First-principles data

## amorphous ternary oxide containing gallium and zinc in a mole ratio of 1 to 5, Zn atom (neighbours O at 1.90, 1.92 and 1.92 Å; nearest metal Zn at 3.12 Å; 2.57 Å from the defect) at an O vacancy (charge +2; the missing O was bonded to 1 Ga and 3 Zn; nearest metals Zn at 2.0 Å, Zn at 2.4 Å, Zn at 2.6 Å, Ga at 2.6 Å and Zn at 3.0 Å)
LAK on r2SCAN geometries results
remark: such values missed their lab check; a learned potential made the glass
C_Q (e²qQ/h) of ⁶⁷Zn: 50.0 MHz
η_Q: 0.06

## amorphous ternary oxide containing indium and zinc in a mole ratio of 1 to 1, Zn atom (bonded to 5 O; 3.72 Å from the defect) at an O vacancy (charge +2; the missing O was bonded to 3 In and 1 Zn; nearest metals In at 2.0 Å, Zn at 2.2 Å, In at 2.4 Å, In at 2.5 Å and In at 3.5 Å)
HSE06 on r2SCAN geometries results
remark: such values missed their lab check; a learned potential made the glass
C_Q (e²qQ/h) of ⁶⁷Zn: -29.8 MHz

## amorphous 2:1:3 indium-gallium-zinc oxide, Zn atom (bonded to 4 O; 3.94 Å from the defect) at an O vacancy holding one H (charge -1; as H on metal; the missing O was bonded to 2 In and 2 Zn; nearest metals Zn at 1.7 Å, In at 1.8 Å, Zn at 2.0 Å, In at 2.4 Å and In at 3.5 Å)
r2SCAN meta-GGA results
remark: such values missed their lab check; a learned potential made the glass; it may ionize in a larger cell; metals trap two of the electrons, and in HSE06 such forms are almost never as stable as charge +1
C_Q (e²qQ/h) of ⁶⁷Zn: -19.7 MHz
η_Q: 0.47

## amorphous ternary oxide containing indium and zinc in a mole ratio of 1 to 2, Zn atom (bonded to 4 O; 3.64 Å from the defect) at interstitial H (charge +1; as a hydroxyl; nearest metals Zn at 2.4 Å, Zn at 2.5 Å, Zn at 2.6 Å, Zn at 2.7 Å and In at 2.7 Å)
LAK on r2SCAN geometries results
remark: such values missed their lab check; a learned potential made the glass
C_Q (e²qQ/h) of ⁶⁷Zn: 23.2 MHz